Calculated properties

Compound  Symmetry  Case  Theory  Remark  Result  experiment
Sn2SiGeSe8  -  sheet  LDA  doubtful: it includes the strain energy of another functional's geometry  formation energy from the elements -0.20 eV per atom  -
Mo4S3Te5  Cm  Cl(S) (site 3 of 3), 1 in 6  rVV10  -  substitution energy E_sub 0.76 eV  -
LaI2  I4/mmm  -  revPBE  -  near-Fermi-level density of states (DOS, window half-width ≈ 0.2 eV) 0.324 states/eV per atom; average electron speed at the Fermi level 5.412 10⁵ m/s  -
cubic diamond (C)  -  (111) face, 18.5 Å film, hydrogen-capped  PBE0@PBE  -  calculated bandgap energy 3.87 eV  C (diamond, Fd-3m): band gap = 5.47 eV (undoped)
Zr2CS MAX phase  P63/mmc  neutral H interstitial, 32-atom cell, from the pure elements  PET-OMAD-S (machine-learned potential)  -  E_f 0.76 eV  -
Ti2CN  C2/m  -  PBEsol  -  cell parameter a 9.959 Å; lattice parameter b 3.004 Å; unit-cell parameter c 5.204 Å; density 5.276 g/cm^3; mean nearest-neighbor separation 2.116 Å; conventional unit cell angle β 100.1 deg  -
Sn2GeSeTe2  P3m1  -  HSE06  -  calculated minimum vertical band gap 0.601 eV  -
Co2NiSn2S2  C2/m  -  PBEsol  -  near-Fermi-level density of states (DOS, window half-width ≈ 0.4 eV) 0.665 states/eV per atom; near-EF spin polarization 0.23 %; highest spin magnetic moment among all atomic sites 0.064 μ_B; enthalpy of mixing ΔH_mix from the R-3m end members Ni3Sn2S2 and Co3Sn2S2 16.25 meV per atom  -
FeSe  -  As(Se) in a sheet, 12.5% As  r2SCAN  doubtful  WF 4.59 eV  -
CsKNO8I  I-4m2  -  r2SCAN  doubtful: it includes the strain energy of another functional's geometry  enthalpy of mixing ΔH_mix from the I-4m2 end members Cs2NO8I and K2NO8I -3.197 meV per atom  -
CuAl3(110) surface  P4/mmm  9.8 Å film  PBE  doubtful: the k-mesh, or the interpolation on it, may be too coarse  near-Fermi-level density of states (DOS, window half-width ≈ 0.2 eV) 0.412 states/eV per atom  -
Sn3GeTeSe3  Cm  -  PET-OMat-S (machine-learned potential)  -  formation energy from the elements -0.34 eV per atom  -
In3GaTe2Se2  C2  -  r2SCAN  -  cell parameter a 10.84 Å; lattice parameter b 8.560 Å; unit-cell parameter c 6.731 Å; density 5.607 g/cm^3; mean nearest-neighbor separation 2.712 Å; conventional unit cell angle β 128.3 deg  -
PbSnSSe  R3m  -  PBEsol  -  lowest zone-center optical phonon frequency (negative if imaginary) 41.86 1/cm  -
MgCdCl4  C2/m  -  LDA  -  effective mass of electrons 0.41 m0  -
NiAl7  I4/mmm  Ga substituting for Al (next to 12 Al), 14.3% Ga  WC  -  near-Fermi-level density of states (DOS, window half-width ≈ 0.4 eV) 0.348 states/eV per atom  -
ScAlN2  P4/mmm  V(N)^× (next to 2 Al and 4 Sc), 32-atom cell, from the pure elements  LDA  doubtful: it includes the strain energy of another functional's geometry  E_f 4.11 eV  -
WMoS2Se2  P3m1  P substituting for S (next to 3 Mo), under -1.5% of biaxial strain in the (0001) plane, 1 in 8  PBE+D3(BJ)  -  substitution energy E_sub 1.74 eV  -
B20 MnSi(001) surface  -  9.0 Å film  PBE  -  WF 4.24 eV  -
CdSiCTe  P3m1  (11-20) surface, 3.9 Å film  PBEsol  -  surface energy per unit area 0.39 J m-2  -
3R-WS2  R3m  2D form, 5 layers  PBE  -  calculated minimum vertical band gap 1.618 eV  bulk WS2 (3R, R3m): smallest direct gap = 2.06 eV (77 K, A exciton transition energy, exciton binding not added)
scheelite-type LuVO4  I41/a  neutral O vacancy, 24-atom cell, from the pure elements  rSCAN  doubtful: it includes the strain energy of another functional's geometry  E_f 5.21 eV  -
TiMo3CN3  P3m1  neutral Ti-on-Mo antisite (site 3 of 3), 32-atom cell, from the pure elements  r2SCAN  -  E_f -1.97 eV  -
BP  -  neutral B-on-P antisite in a sheet, 32-atom cell, P-rich  optB86b-vdW  doubtful: it includes the strain energy of another functional's geometry  E_f 2.17 eV  -
Zr2TiN3  P2/m  C(i)^×, 24-atom cell  PBEsol  -  near-Fermi-level density of states (DOS, window half-width ≈ 0.4 eV) 0.335 states/eV per atom  -
Cs5Ca2As3  I4/mmm  -  PBE  -  cell volume per atom 40.2 Å³/atom  -
rock-salt YBi  Fm-3m  -  PBEsol  -  cell volume per atom 30.3 Å³/atom  -
TaWN2  Pmm2  neutral W-on-Ta antisite, 32-atom cell, from the pure elements  PET-OMat-S (machine-learned potential)  -  E_f 2.05 eV  -
NiSi  -  (100) film, about 8 Å thick  PBE  -  WF 4.92 eV  -
TiSb2(101) surface  I4/mcm  6.5 Å film  r2SCAN  -  mean nearest-neighbor separation 2.781 Å; slab thickness between the outermost nuclei 5.285 Å; shortest interatomic contact 2.757 Å  -
Co4HfZrSi4  Cmmm  Ge(Si) (site 1 of 2), 25% Ge  PBEsol  -  near-Fermi-level density of states (DOS, window half-width ≈ 0.4 eV) 0.622 states/eV per atom  -
GaAl2As2P(11-20) surface  P3m1  7.9 Å film  HSE06@PBE  -  calculated bandgap energy 1.88 eV  -